W (space group Im3̄m), Ag diffusion by exchange with a vacancy, W-site substitutional–vacancy pair, vacancy also on the W site by r2SCAN -> Q_Bader(Ag), lowest-energy state -0.48 e, magnetic moment of Ag in the lowest-energy state 0.0 μB, relaxation volume in the lowest-energy state -4.6 Å3, shortest Ag-W distance in the lowest-energy state 2.72 angstrom
one excess Ba atom in organosilicate low-k dielectric (SiCOH) with 1/4 of bridges as CH₂, εF = Eg/2, referenced to the VBM by DD-PBE0 on r2SCAN geometries (remark: not checked against measurements; the glass is a bond-switching model) -> energetically favored charge state 2 e
Zn/Si co-substituted wurtzite AlN with cation-site fractions of 16.7% Zn and 16.7% Si, (0001) layer biaxially strained by -3%, one quasi-random Al₃₂Zn₈Si₈N₄₈ structure, one polar domain by LDA (remark: the same calculation in r2SCAN+rVV10 missed its lab check) -> effective piezoelectric coefficient d33,f of a clamped film along the film normal 1.86 pm/V
tetragonal SnO, Cr interstitial (Crᵢ), using elemental reference phases for the atomic chemical potentials by rev-vdW-DF2 with HSE06 band edges (remark: an unsure finite-size correction; a lower state may be missing; not checked against measurements) -> defect formation energy E^f for a mid-gap Fermi level 2.17 eV, stable charge state q at midgap EF 0.00 e
inward diffusion of N at the Ru(0001) surface, the most weakly bound atom of an adsorbed layer of 5.2 N atoms/nm² (3 per cell), with the others left on the surface, from its most stable site on the surface to that up to 2.15 Å deep by RPBE on rescaled rev-vdW-DF2 geometries (remark: not checked against measurements) -> energy barrier for the entire pathway, neglecting zero-point vibrational energy 2.81 eV
pair of neutral Zr and Ru atoms in vacuum, most stable electronic state found, E = 0 for the dissociated atoms by scalar-relativistic LDA (remark: not checked against measurements) -> energy relative to the separated atoms at R = 0.7 Å 851.4 eV, energy relative to the separated atoms at R = 0.8 Å 508.2 eV, energy relative to the separated atoms at R = 0.9 Å 297.8 eV, energy relative to the separated atoms at R = 1 Å 173.6 eV, energy relative to the separated atoms at R = 1.1 Å 100.6 eV, energy relative to the separated atoms at R = 1.2 Å 56.72 eV
gas-phase reaction Cd(OEt)2 → CdH(OEt) + MeCHO by CCSD(T)//PBE0-D3(BJ) (remark: not checked against measurements) -> one-step enthalpy of the transition state relative to the reactants at 298 K 140.4 kJ/mol
amorphous SiO₂ surface bearing 4.1 OH groups per nm², bis(tert-butylimido)bis(dimethylamido)molybdenum adsorbed on a full inhibitor layer of (dimethylamino)trimethylsilane (bound by SiMe3(NMe2) + H* → SiC3H9* + C2H7N; 2.8 per nm²), 1.45 nm² supercell by transition-state theory on HSE06-D3(BJ)//r2SCAN+rVV10 (remark: not checked against measurements; one patch of a glass that a learned potential made; the slab has a lower form; with estimated vibrations) -> 150 °C rate constant for desorption as the intact molecule, as log10(k/s⁻¹) 12.3
gas-phase electron-impact dissociative ionization e + CHBr₂ → CHBr⁺ + Br + 2e by PBE0-D3(BJ)//ωB97X-D3(BJ) (remark: not checked against measurements) -> thermochemical onset at 0 K 12.11 eV
MgO, substitutional Ag impurity at the Mg site (Ag_Mg), -1 charge state, 1 × 10²⁰ defects per cm³, excluding phonon scattering by free carriers by r2SCAN + T-matrix and Boltzmann transport (remark: this method missed its lab check on dopants that give free carriers; the defect's scattering is probably a little low) -> average phonon-defect scattering rate at 2 THz 3.1 ns⁻¹, average phonon-defect scattering rate at 3 THz 240 ns⁻¹, average phonon-defect scattering rate at 4 THz 95 ns⁻¹, average phonon-defect scattering rate at 6 THz 42 ns⁻¹, average phonon-defect scattering rate at 8 THz 90 ns⁻¹, average phonon-defect scattering rate at 12 THz 180 ns⁻¹
wurtzite-type AlN doped with calcium on 8.33% of the cation sites and oxygen on 8.33% of the anion sites, 0 GPa, Al₄₄Ca₄N₄₄O₄ quasirandom supercell, single configuration by r2SCAN -> open-circuit longitudinal sound velocity along the c axis 10.38 km s⁻¹
WCl₃Br⁻ + Cl dissociation channel of electron attachment to an isolated WCl₄Br molecule by B2GP-PLYP-D3(BJ)//ωB97X-D3(BJ) (remark: not checked against measurements) -> thermochemical onset at 0 K 0.75 eV
amorphous InGaZnO₄ quenched at 270 K/ps, In atom (bonded to 5 O; 3.54 Å from the defect) at an O vacancy (charge +2; the missing O was bonded to 3 In and 1 Ga; nearest metals In at 2.0 Å, In at 2.2 Å, Ga at 2.8 Å, In at 2.8 Å and In at 3.5 Å) by r2SCAN (remark: such values missed their lab check, which had only other elements; a learned potential made the glass; the structure isn't a minimum in HSE06; includes a lasting rearrangement of the glass) -> ¹¹⁵In quadrupolar coupling constant C_Q 147 MHz, EFG tensor asymmetry 0.86
the aqueous cleavage of the Si-H bond of Si(GeH3)(OH)2-H (a cluster model of SiGe) by HF2⁻, 3 further explicit waters, etchant at 1 mol/L, associative path by LC-ωPBE-D3(BJ)/SMD//B3LYP-D4 (remark: this method missed its lab check) -> G(reactant complex) − G(separated reactants) at 25 °C 14.2 kJ/mol, Gibbs activation energy ΔG‡ of TS1 measured from the separate reactants (2 H transfers with formation of the Si-F bond, 25 °C) 57.6 kJ/mol, ΔGIM relative to the sum of the isolated reactants (adduct intermediate, T = 25 °C) 29.7 kJ/mol, ΔG(TS2, Si–H cleavage + H transfer) vs. separated reactants at 25 °C 62.4 kJ/mol, free energy of the product complex with respect to the isolated reactants at 25 °C -75.8 kJ/mol
anatase-phase TiO₂ with 1 Al substituted for Ti and 1 H inserted interstitially in a cell of 16 formula units, stress-free P1 structure, lowest-energy arrangement identified by PBEsol (remark: not checked against measurements) -> softest optical mode frequency at Γ (49 atoms per cell, LO-TO splitting not included) 72 cm⁻¹, maximum optical phonon frequency at Γ (49-atom cell, LO–TO splitting neglected) 3397 cm⁻¹
zinc blende AlN with Mg on 4.17% of the cation sites and Hf on 4.17% of the cation sites, stress-free, one quasi-random Al44Mg2Hf2N48 cell by LDA (remark: not checked against measurements) -> total energy difference with respect to the wurtzite phase 62.2 meV per formula unit
reaction SiN(C(CH3)(NCH(CH3)2))(CH(CH3)2)* → iPr-amd* + Si* on Ni/Si-terminated NiSi(111), iPr-amd: N,N'-diisopropylacetamidinate by harmonic transition-state theory on optB88-vdW//rev-vdW-DF2 (remark: the same calculation in rev-vdW-DF2 missed its lab check on barriers; the barrier may be too low, as DFT didn't follow the whole path) -> log10(k1/s⁻¹), forward step, T = 200 °C 4.4, log10(k1/s⁻¹), forward step, T = 300 °C 5.9, log10(k1/s⁻¹), forward step, T = 400 °C 6.9, base-10 logarithm of the per-site reverse rate constant in s⁻¹ at 300 °C and unit coverages 3.2
GaN, layered hexagonal, buckling suppressed by constraint, cation-site dopants Zn (25%) and Nb (12.5%), 0 GPa, Ga₃₀Zn₁₂Nb₆N₄₈ quasirandom supercell, single configuration by r2SCAN (remark: not checked against measurements) -> a lattice parameter 3.357 angstrom, cell length c 4.740 angstrom
amorphous In-Ga-Zn-O (In:Ga:Zn = 2:2:1), O atom (bonded to 2 In and 2 Zn; 3.12 Å from the defect) at interstitial H (charge -1; as H on metal; nearest metals In at 1.8 Å, Ga at 1.9 Å, Zn at 3.3 Å, In at 3.4 Å and In at 3.4 Å) by HSE06 on r2SCAN geometries (remark: such values missed their lab check; a learned potential made the glass; usually not the lowest form at this charge; includes a lasting rearrangement of the glass) -> electric quadrupole coupling constant C_Q of the O-17 nucleus 2.37 MHz
ZnSe, substitutional Cl impurity at the Se site (Cl_Se) by DD-RSH-CAM (remark: this method missed its lab check) -> highest stable defect charge state 1 e, lowest stable charge state 0.00 e
an isolated pair of neutral Sb and Tl atoms, lowest electronic state found by scalar-relativistic r2SCAN -> relative energy E_rel of the second-lowest vs. the lowest electronic configuration found at 2 Å 0.47 eV, relative energy E_rel of the second-lowest vs. the lowest electronic configuration found at 2.2 Å 0.14 eV, relative energy E_rel of the second-lowest vs. the lowest electronic configuration found at 2.4 Å 0.56 eV, relative energy E_rel of the second-lowest vs. the lowest electronic configuration found at 2.6 Å 0.13 eV
cubic BN, substitutional Mg impurity at the B site (Mg_B), charge state +1, 2 unpaired electrons, free-carrier scattering neglected, defect concentration 1 × 10²⁰ cm⁻³ by PBEsol (partly with r2SCAN force constants) + T-matrix and Boltzmann transport (remark: the same calculation in r2SCAN missed its lab check on dopants that give free carriers; the defect's scattering is probably a little low; leaves out scattering by the defect's spin or reorientation; rough, as its spin state depends on the k-points) -> average phonon-defect scattering rate at 3 THz 0.44 ns⁻¹, average phonon-defect scattering rate at 4 THz 1.7 ns⁻¹, average phonon-defect scattering rate at 6 THz 17 ns⁻¹, average phonon-defect scattering rate at 8 THz 320 ns⁻¹, average phonon-defect scattering rate at 12 THz 120 ns⁻¹, average phonon-defect scattering rate at 16 THz 110 ns⁻¹
the gas-phase dissociative ionization e⁻ + CoF2(NH2) → CoF(NH2)⁺ + F + 2 e⁻ by r2SCAN-D4//ωB97X-D3(BJ) (remark: not checked against measurements; a ground state's spin is unsure) -> thermochemical onset at 0 K 12.94 eV
beta-Si3N4 (space group P63/m), Pt on Si's site, net spin 1 μB at charge +1 and 0 μB at charge 0 by HISS + one-dimensional multiphonon theory with HSE06 coupling (remark: depends on where the coupling is taken; such values missed their lab check badly, and real capture can be far faster) -> hole trapping cross-section at room temperature, direct multiphonon mechanism, trap charge 0 before capture 2.6e-16 cm²
Re on W's site beside O on Se's site in free-standing monolayer 2H-WSe2 by HSE06 (remark: a hybrid suits the metal reservoir poorly; not checked against measurements) -> formation energy when neutral (from hcp Re, O2 gas, bcc W and solid Se) 0.27 eV
pair of neutral O and Ba atoms in vacuum, spin treatment: unrestricted, state: lowest found by scalar-relativistic r2SCAN -> mean-square total spin ⟨S²⟩ at a distance of 1.1 Å 0.00, mean-square total spin ⟨S²⟩ at a distance of 1.2 Å 0.00, mean-square total spin ⟨S²⟩ at a distance of 1.3 Å 0.00, mean-square total spin ⟨S²⟩ at a distance of 1.4 Å 0.00, mean-square total spin ⟨S²⟩ at a distance of 1.5 Å 0.00, mean-square total spin ⟨S²⟩ at a distance of 1.6 Å 0.00
the gas-phase dissociative ionization e⁻ + MoOClI → MoOI + Cl⁺ + 2 e⁻ by CCSD(T)//ωB97X-D3(BJ) (remark: not checked against measurements; some of this molecule's thresholds have a large triples correction) -> thermochemical onset at 0 K 17.31 eV
the aqueous cleavage of the Si-N bond of Si(NH2)2(OH)-NHSiH3 (a cluster model of silicon nitride) by HF2⁻ with NH4⁺, 3 further explicit waters, etchant at 1 mol/L, its parts already together, associative path by r2SCAN-D4/SMD//B3LYP-D4 (remark: this method missed its lab check) -> Gibbs free energy change for forming the third intermediate (adduct) from the isolated reactants at 25 °C -51.3 kJ/mol, ΔG‡ of TS4 (H transfer) measured from the separated reactants at 25 °C -34.8 kJ/mol, ΔG of adduct intermediate IM4 with respect to the separate reactants at 25 °C -32.4 kJ/mol, Gibbs free energy of TS5 (H transfer) relative to the separated reactants at 25 °C -28.3 kJ/mol, free energy of intermediate 5 (adduct) at 25 °C with respect to the separated reactants -26.7 kJ/mol, Gibbs energy of the sixth activated complex (Si-N cleavage) minus the summed Gibbs energies of the isolated reactants at 25 °C -14.2 kJ/mol
gas-phase reaction Pt(vtms)(CO)3 → Pt(vtms)(CO)2 + CO, vtms: vinyltrimethylsilane by r2SCAN-D4//PBE0-D3(BJ) (remark: not checked against measurements) -> bond dissociation enthalpy at 298 K 31.4 kJ/mol
pair of neutral Rb and Y atoms in vacuum, in the lowest electronic state located by scalar-relativistic r2SCAN -> relative energy E_rel of the second-lowest vs. the lowest electronic configuration found at 3 Å 0.40 eV, relative energy E_rel of the second-lowest vs. the lowest electronic configuration found at 3.25 Å 0.27 eV
the gas-phase ion-pair formation e⁻ + Mo(PhEt)2 → Mo(PhEt)⁻ + PhEt⁺ + e⁻, PhEt: ethylbenzene by B2GP-PLYP-D3(BJ)//ωB97X-D3(BJ) (remark: not checked against measurements) -> thermochemical onset at 0 K 12.06 eV
clean C54-TiSi₂(001) surface, HfI4 adsorbed, 10 Pa gas pressure, 1.57 nm² cell by transition-state theory on r2SCAN+rVV10 (remark: not checked against measurements; the slab has a lower form) -> log10(θ) at adsorption-desorption equilibrium for the intact molecule, 250 °C, reactions ignored 0.0